Simulation summary

We ran PBE0-D3(BJ) on gaseous BiH2(OMe) and found that its molecular dipole moment is 1.59 D, its highest occupied molecular orbital (HOMO) energy is -7.48 eV, its computed HOMO–LUMO gap is 6.23 eV, its zero-point vibrational energy (ZPVE) is 141.2 kJ/mol, its molar entropy under standard conditions of pressure, 298 K is 318 J/(mol K) and its strongest IR band position (harmonic) is 1783 1/cm.
We ran ωB97M-V without VV10//ωB97X-D3(BJ) on gaseous Hf(NEt2)2 (name: bis(diethylamido)hafnium) and found that its dipole moment μ is 1.18 D.
We ran rev-vdW-DF2 on gaseous Hf(C15H27NSi)(C5H5)(Me) (C15H27NSi has SMILES Cc1c(C)c(C)[c-]([Si](C)(C)[N-]C(C)(C)C)c1C) (from the crystal with space group Pna21, 4 formula units per primitive cell, hypothetical packing copied from the Zr analogue, an ordered model of a disordered crystal) and found that its μ is 1.65 D, its mean Hf–N bond distance is 2.120 Å and its mean Hf–C bond distance is 2.509 Å.
We ran ωB97M-V without VV10//ωB97X-D3(BJ) on gaseous Zr(iPr)(OMe)3 (name: isopropyltrimethoxozirconium) and found that its dipole moment μ is 1.81 D.
When gaseous Zr(CF3)Cl3 (name: trichloro(trifluoromethyl)zirconium) is calculated with ωB97M-V without VV10//ωB97X-D3(BJ), the dipole moment μ is 1.99 D.
When gaseous Ca(MeCp)2 is calculated with PBE0-D3(BJ), the molecular dipole moment is 0.82 D, the highest occupied molecular orbital (HOMO) energy is -6.01 eV, the computed HOMO–LUMO gap is 5.32 eV, the zero-point vibrational energy (ZPVE) is 581.5 kJ/mol, the molar entropy under standard conditions of pressure, 298 K is 481 J/(mol K) and the strongest IR band position (harmonic) is 769 1/cm.
When gaseous 1,4-C6H4F2 (name: 1,4-difluorobenzene) is calculated with ωB97M-V without VV10//ωB97X-D3(BJ), the dipole moment μ is 0.00 D and the mean static electronic polarisability is 10.2 Å^3.
When gaseous HfCp(NH2)2 (name: diamido(cyclopentadienyl)hafnium) is calculated with ωB97M-V without VV10//ωB97X-D3(BJ), the dipole moment μ is 0.28 D.
When the isolated neutral Mo–Cd diatomic system (lowest electronic state found, positive if the Cd end is positive) is calculated with scalar-relativistic r²SCAN, the dipole moment at a separation of 2.4 Å is -0.37 D, the dipole moment at a separation of 2.6 Å is -0.32 D and the dipole moment at a separation of 2.8 Å is -0.24 D.
We ran scalar-relativistic r²SCAN on the isolated neutral Li–Mg diatomic system (lowest electronic state found, positive if the Mg end is positive) and found that its dipole moment at a separation of 0.05 Å is 0.17 D, its dipole moment at a separation of 0.07 Å is 0.42 D, its dipole moment at a separation of 0.1 Å is 0.37 D, its dipole moment at a separation of 0.125 Å is 0.10 D, its dipole moment at a separation of 0.15 Å is -0.13 D and its dipole moment at a separation of 0.2 Å is -0.39 D.
When gaseous Ti(C12H26N2O2)(OiPr)2 (C12H26N2O2 has SMILES CN(CCN(C)CC(C)(C)[O-])CC(C)(C)[O-]) (from the crystal with space group P-1, 2 formula units per primitive cell) is calculated with rev-vdW-DF2, the μ is 4.14 D, the mean Ti–O bond distance is 1.883 Å and the mean Ti–N bond distance is 2.352 Å.
When gaseous La(C5Me5)3 is calculated with PBE0-D3(BJ), the molecular dipole moment is 0.08 D, the highest occupied molecular orbital (HOMO) energy is -4.98 eV, the computed HOMO–LUMO gap is 3.98 eV, the zero-point vibrational energy (ZPVE) is 1750.0 kJ/mol, the molar entropy under standard conditions of pressure, 298 K is 931 J/(mol K) and the strongest IR band position (harmonic) is 3035 1/cm.